Relaxed structures from a DFT study of the reaction N2H4(g) → N2H3* + H* (dissociative adsorption; N2H3 goes to the In rest atom and H to the In adatom) at an adatom and the nearest rest atom (bare In and bare In) on clean InN(0001)-2×2 with In adatoms

They can include metastable forms and reference structures, such as a clean host or a free molecule. Learned potentials proposed many of the starting structures, and made any amorphous part.

A slab (B3F9H13In51N50), relaxed in r2SCAN+rVV10 with the first 45 atoms held:
126
Lattice="12.2549 0 0 -6.1275 10.6131 0 0 0 27.5" pbc="T T F"
F 3.507 1.156 6
F 9.5 2.459 6
F -0.753 3.46 6
F -2.62 4.693 6
F 3.373 5.997 6
F 5.375 6.998 6
F 3.507 8.231 6
F -2.754 9.535 6
F -0.753 10.536 6
B 4.085 0 6.457
B -2.042 3.538 6.457
B 4.085 7.075 6.457
H 10.213 0 6.987
H 1.021 1.769 6.987
H 7.149 1.769 6.987
H 4.085 3.538 6.987
H 1.021 5.307 6.987
H 7.149 5.307 6.987
H -2.043 7.075 6.987
H -5.106 8.844 6.987
H 1.021 8.844 6.987
N 4.085 0 7.997
N 10.213 0 7.997
N 1.021 1.769 7.997
N 7.149 1.769 7.997
N -2.042 3.538 7.997
N 4.085 3.538 7.997
N 1.021 5.307 7.997
N 7.149 5.307 7.997
N -2.043 7.075 7.997
N 4.085 7.075 7.997
N -5.106 8.844 7.997
N 1.021 8.844 7.997
In 2.042 0 8.685
In 8.17 0 8.685
In -1.021 1.769 8.685
In 5.106 1.769 8.685
In 2.042 3.538 8.685
In 8.17 3.538 8.685
In -1.021 5.307 8.685
In 5.106 5.307 8.685
In -4.085 7.075 8.685
In 2.042 7.075 8.685
In -1.021 8.844 8.685
In 5.106 8.844 8.685
N 2.03 0.007 10.842
N -1.008 1.762 10.842
N 5.108 1.779 10.841
N 2.04 3.533 10.831
N 8.159 3.545 10.847
N -1.014 5.314 10.841
N 5.117 5.297 10.848
N 2.029 7.079 10.847
N 8.166 7.071 10.836
N -1.009 8.839 10.847
N 5.111 8.853 10.84
N 2.041 10.607 10.836
In 4.081 0.002 11.521
In 10.217 0.004 11.547
In 7.147 1.77 11.542
In -2.039 3.536 11.52
In -2.041 7.075 11.542
In 4.085 7.076 11.517
In -5.105 8.85 11.548
In 1.023 1.771 11.579
In 4.08 3.538 11.553
In 1.023 5.302 11.553
In 7.148 5.307 11.582
In 1.022 8.843 11.582
N 4.076 0.004 13.677
N 10.219 0.006 13.695
N 1.025 1.775 13.741
N 7.149 1.768 13.692
N -2.035 3.533 13.676
N 4.071 3.535 13.702
N 1.026 5.293 13.702
N -2.044 7.075 13.692
N 4.085 7.076 13.676
N -5.104 8.853 13.696
N 7.148 5.31 13.762
N 1.023 8.845 13.762
In 8.193 0.03 14.405
In 5.102 1.766 14.399
In 11.224 1.773 14.424
In 8.195 3.51 14.392
In -1.022 5.302 14.399
In 5.068 5.306 14.4
In 2.06 7.042 14.4
In -4.071 7.111 14.407
In 5.105 8.843 14.398
In -1.059 8.853 14.394
In -4.077 10.607 14.426
In 2.047 3.547 14.458
N 5.11 1.768 16.502
N -1.024 5.31 16.502
N 5.104 8.84 16.503
N 8.194 0.03 16.588
N 11.212 1.772 16.585
N 8.194 3.512 16.574
N 2.057 3.562 16.629
N 5.07 5.306 16.583
N 2.059 7.044 16.583
N -4.07 7.112 16.59
N -1.058 8.852 16.576
N -4.072 10.597 16.588
In 7.15 5.308 16.96
In 1.02 8.846 16.96
In 1.021 1.771 17.174
In 4.077 0.005 17.408
In 10.225 0.004 17.399
In 7.158 1.776 17.392
In -2.035 3.534 17.403
In 4.097 3.532 17.418
In 1.01 5.314 17.421
In -2.04 7.086 17.397
In 4.082 7.072 17.411
In -5.109 8.858 17.4
In 5.168 1.731 19.366
In -1.082 5.335 19.366
In 5.087 8.813 19.367
N 0.898 1.649 19.466
H -0.091 1.629 19.716
H 1.254 0.736 19.754
H 2.503 2.667 20.043
H 1.148 3.536 20.031
N 1.524 2.636 20.341

A slab (B3F9H13In51N50), relaxed in r2SCAN+rVV10 with the first 45 atoms held:
126
Lattice="12.2549 0 0 -6.1275 10.6131 0 0 0 27.5" pbc="T T F"
F 3.507 1.156 6
F 9.5 2.459 6
F -0.753 3.46 6
F -2.62 4.693 6
F 3.373 5.997 6
F 5.375 6.998 6
F 3.507 8.231 6
F -2.754 9.535 6
F -0.753 10.536 6
B 4.085 0 6.457
B -2.042 3.538 6.457
B 4.085 7.075 6.457
H 10.213 0 6.987
H 1.021 1.769 6.987
H 7.149 1.769 6.987
H 4.085 3.538 6.987
H 1.021 5.307 6.987
H 7.149 5.307 6.987
H -2.043 7.075 6.987
H -5.106 8.844 6.987
H 1.021 8.844 6.987
N 4.085 0 7.997
N 10.213 0 7.997
N 1.021 1.769 7.997
N 7.149 1.769 7.997
N -2.042 3.538 7.997
N 4.085 3.538 7.997
N 1.021 5.307 7.997
N 7.149 5.307 7.997
N -2.043 7.075 7.997
N 4.085 7.075 7.997
N -5.106 8.844 7.997
N 1.021 8.844 7.997
In 2.042 0 8.685
In 8.17 0 8.685
In -1.021 1.769 8.685
In 5.106 1.769 8.685
In 2.042 3.538 8.685
In 8.17 3.538 8.685
In -1.021 5.307 8.685
In 5.106 5.307 8.685
In -4.085 7.075 8.685
In 2.042 7.075 8.685
In -1.021 8.844 8.685
In 5.106 8.844 8.685
N 2.03 0.006 10.843
N -1.008 1.762 10.842
N 5.109 1.778 10.841
N 2.04 3.533 10.832
N 8.159 3.544 10.847
N -1.016 5.314 10.841
N 5.118 5.297 10.848
N 2.029 7.081 10.848
N 8.166 7.071 10.836
N -1.009 8.839 10.847
N 5.112 8.855 10.841
N 2.041 10.608 10.836
In 4.081 0.002 11.523
In 10.216 0.004 11.548
In 7.147 1.77 11.543
In -2.039 3.535 11.522
In 1.023 5.303 11.549
In -2.041 7.076 11.542
In 4.086 7.077 11.515
In -5.105 8.849 11.549
In 1.022 1.769 11.579
In 4.081 3.538 11.55
In 7.149 5.306 11.582
In 1.022 8.845 11.582
N 4.077 0.003 13.681
N 10.218 0.007 13.697
N 1.024 1.772 13.742
N 7.146 1.767 13.693
N -2.036 3.53 13.679
N 4.073 3.536 13.7
N 1.024 5.295 13.699
N -2.044 7.076 13.692
N 4.087 7.078 13.673
N -5.103 8.851 13.699
N 7.15 5.308 13.762
N 1.025 8.849 13.761
In 8.193 0.033 14.41
In 5.101 1.767 14.402
In 11.223 1.771 14.426
In 2.047 3.548 14.444
In 8.194 3.507 14.395
In -1.024 5.302 14.397
In 5.069 5.307 14.394
In 2.061 7.044 14.393
In -4.069 7.108 14.408
In 5.105 8.844 14.4
In -1.055 8.851 14.393
In -4.076 10.604 14.427
N 5.104 1.768 16.507
N -1.026 5.311 16.501
N 5.108 8.843 16.505
N 8.195 0.038 16.593
N 11.212 1.77 16.592
N 8.188 3.502 16.577
N 2.051 3.566 16.615
N 5.07 5.308 16.576
N -4.066 7.104 16.595
N 2.065 7.051 16.574
N -1.051 8.85 16.58
N -4.073 10.597 16.592
In 7.148 5.301 16.957
In 1.029 8.85 16.959
In 1.016 1.778 17.156
In 4.084 0.001 17.4
In 10.225 0.003 17.409
In 7.15 1.772 17.421
In 4.087 3.541 17.406
In 10.211 3.529 17.406
In 1.016 5.326 17.406
In -2.032 7.078 17.393
In 4.085 7.072 17.412
In -5.107 8.851 17.396
N 1.201 1.498 19.444
In 5.128 1.772 19.366
In -1.04 5.265 19.373
In 5.088 8.805 19.37
H 2.057 0.933 19.509
H 0.418 0.906 19.725
H 1.693 3.397 19.81
N 1.243 2.639 20.321
H 1.852 2.419 21.104

A slab (B3F9H13In51N50), relaxed in r2SCAN+rVV10 with the first 45 atoms held:
126
Lattice="12.2549 0 0 -6.1275 10.6131 0 0 0 27.5" pbc="T T F"
F 3.507 1.156 6
F 9.5 2.459 6
F -0.753 3.46 6
F -2.62 4.693 6
F 3.373 5.997 6
F 5.375 6.998 6
F 3.507 8.231 6
F -2.754 9.535 6
F -0.753 10.536 6
B 4.085 0 6.457
B -2.042 3.538 6.457
B 4.085 7.075 6.457
H 10.213 0 6.987
H 1.021 1.769 6.987
H 7.149 1.769 6.987
H 4.085 3.538 6.987
H 1.021 5.307 6.987
H 7.149 5.307 6.987
H -2.043 7.075 6.987
H -5.106 8.844 6.987
H 1.021 8.844 6.987
N 4.085 0 7.997
N 10.213 0 7.997
N 1.021 1.769 7.997
N 7.149 1.769 7.997
N -2.042 3.538 7.997
N 4.085 3.538 7.997
N 1.021 5.307 7.997
N 7.149 5.307 7.997
N -2.043 7.075 7.997
N 4.085 7.075 7.997
N -5.106 8.844 7.997
N 1.021 8.844 7.997
In 2.042 0 8.685
In 8.17 0 8.685
In -1.021 1.769 8.685
In 5.106 1.769 8.685
In 2.042 3.538 8.685
In 8.17 3.538 8.685
In -1.021 5.307 8.685
In 5.106 5.307 8.685
In -4.085 7.075 8.685
In 2.042 7.075 8.685
In -1.021 8.844 8.685
In 5.106 8.844 8.685
N 2.029 0.007 10.842
N -1.01 1.762 10.843
N 5.109 1.778 10.842
N 2.04 3.533 10.832
N 8.159 3.544 10.848
N -1.015 5.313 10.841
N 5.118 5.298 10.849
N 2.028 7.08 10.848
N 8.167 7.072 10.836
N -1.009 8.838 10.847
N 5.112 8.855 10.84
N 2.04 10.607 10.837
In 4.081 0 11.519
In 10.216 0.004 11.549
In 7.148 1.77 11.542
In -2.039 3.536 11.523
In 4.081 3.538 11.549
In -2.04 7.074 11.543
In 4.085 7.079 11.514
In -5.105 8.849 11.547
In 1.021 1.769 11.578
In 1.022 5.303 11.55
In 7.151 5.308 11.581
In 1.021 8.844 11.583
N 4.075 0 13.678
N 10.216 0.006 13.7
N 1.021 1.773 13.743
N 7.149 1.768 13.695
N -2.036 3.533 13.682
N 4.075 3.536 13.701
N 1.025 5.295 13.701
N -2.041 7.071 13.693
N 4.086 7.082 13.673
N -5.105 8.851 13.696
N 7.155 5.313 13.761
N 1.022 8.845 13.764
In 8.19 0.029 14.409
In 5.101 1.762 14.391
In 11.22 1.772 14.425
In 2.048 3.547 14.44
In 8.194 3.512 14.394
In -1.021 5.301 14.406
In 5.073 5.312 14.385
In 2.063 7.042 14.396
In -4.065 7.114 14.409
In -1.059 8.848 14.395
In 5.107 8.845 14.403
In -4.079 10.603 14.423
N 5.107 1.762 16.503
N -1.019 5.299 16.513
N 5.104 8.849 16.51
N 8.181 0.031 16.598
N 11.211 1.769 16.59
N 8.187 3.514 16.584
N 2.064 3.559 16.614
N 5.08 5.325 16.567
N 2.064 7.041 16.579
N -4.057 7.12 16.593
N -1.059 8.839 16.578
N -4.075 10.593 16.588
In 7.157 5.322 16.955
In 1.019 8.836 16.957
In 1.027 1.769 17.143
In 10.215 0.005 17.403
In 7.137 1.78 17.381
In -2.039 3.531 17.405
In 4.11 3.555 17.372
In 1.022 5.309 17.413
In -2.034 7.072 17.43
In 4.084 7.079 17.415
In -5.108 8.854 17.414
In -2.053 10.597 17.402
N 0.788 1.675 19.447
In 5.017 1.755 19.38
In -1.033 5.308 19.379
In 5.085 8.821 19.374
H -0.197 1.906 19.611
H 0.917 0.69 19.683
H 1.725 3.386 19.837
N 1.685 2.457 20.256
H 1.274 2.574 21.179

A slab (B3F9H13In51N50, net moment 1 μB), relaxed in r2SCAN+rVV10 with the first 45 atoms held:
126
Lattice="12.2549 0 0 -6.1275 10.6131 0 0 0 27.5" pbc="T T F"
F 3.507 1.156 6
F 9.5 2.459 6
F -0.753 3.46 6
F -2.62 4.693 6
F 3.373 5.997 6
F 5.375 6.998 6
F 3.507 8.231 6
F -2.754 9.535 6
F -0.753 10.536 6
B 4.085 0 6.457
B -2.042 3.538 6.457
B 4.085 7.075 6.457
H 10.213 0 6.987
H 1.021 1.769 6.987
H 7.149 1.769 6.987
H 4.085 3.538 6.987
H 1.021 5.307 6.987
H 7.149 5.307 6.987
H -2.043 7.075 6.987
H -5.106 8.844 6.987
H 1.021 8.844 6.987
N 4.085 0 7.997
N 10.213 0 7.997
N 1.021 1.769 7.997
N 7.149 1.769 7.997
N -2.042 3.538 7.997
N 4.085 3.538 7.997
N 1.021 5.307 7.997
N 7.149 5.307 7.997
N -2.043 7.075 7.997
N 4.085 7.075 7.997
N -5.106 8.844 7.997
N 1.021 8.844 7.997
In 2.042 0 8.685
In 8.17 0 8.685
In -1.021 1.769 8.685
In 5.106 1.769 8.685
In 2.042 3.538 8.685
In 8.17 3.538 8.685
In -1.021 5.307 8.685
In 5.106 5.307 8.685
In -4.085 7.075 8.685
In 2.042 7.075 8.685
In -1.021 8.844 8.685
In 5.106 8.844 8.685
N 2.029 0.006 10.843
N -1.01 1.761 10.844
N 5.11 1.777 10.846
N 2.04 3.533 10.834
N -1.015 5.312 10.841
N 2.028 7.081 10.848
N 8.168 7.073 10.836
N -1.008 8.836 10.848
N 5.111 8.856 10.84
N 2.039 10.608 10.84
N 8.159 3.542 10.851
N 5.119 5.299 10.85
In 10.215 0.004 11.548
In 7.148 1.769 11.549
In -2.038 3.536 11.522
In 4.081 3.539 11.547
In 1.021 5.304 11.547
In -2.039 7.073 11.542
In 4.085 7.081 11.511
In -5.107 8.848 11.545
In -2.047 10.61 11.515
In 1.02 1.769 11.576
In 7.152 5.309 11.577
In 1.022 8.843 11.584
N 10.215 0.004 13.701
N 1.019 1.77 13.745
N 7.146 1.767 13.714
N -2.035 3.534 13.683
N 4.075 3.539 13.706
N 1.022 5.296 13.7
N -2.037 7.069 13.694
N 4.086 7.085 13.671
N -5.108 8.849 13.695
N -2.054 10.607 13.677
N 7.159 5.316 13.763
N 1.023 8.842 13.772
In 8.194 0.02 14.404
In 5.089 1.757 14.375
In 11.215 1.771 14.427
In 2.041 3.549 14.427
In 8.199 3.52 14.388
In -1.02 5.3 14.412
In 5.078 5.321 14.375
In 2.066 7.036 14.397
In -4.061 7.118 14.404
In -1.059 8.845 14.398
In 5.106 8.846 14.409
In -4.081 10.598 14.416
N 5.076 1.749 16.516
N -1.018 5.292 16.522
N 5.097 8.854 16.517
N 8.176 0.028 16.609
N 11.205 1.766 16.592
N 8.186 3.521 16.594
N 2.062 3.557 16.604
N 5.091 5.341 16.562
N 2.068 7.029 16.583
N -4.049 7.127 16.588
N -1.054 8.832 16.585
N -4.076 10.586 16.581
In 7.165 5.338 16.955
In 1.023 8.82 16.955
In 1.022 1.763 17.117
In 7.108 1.782 17.263
In 4.111 3.579 17.309
In 10.216 0.007 17.438
In -2.031 3.525 17.427
In 1.021 5.3 17.426
In -2.032 7.061 17.433
In 4.084 7.09 17.427
In 7.14 8.851 17.414
In -2.066 10.564 17.413
N 0.911 1.641 19.439
In 4.824 1.793 19.434
In -1.028 5.315 19.405
In 5.103 8.824 19.401
H 1.083 0.656 19.65
H -0.06 1.848 19.69
H 1.783 3.389 19.806
N 1.858 2.439 20.174
H 1.57 2.482 21.149
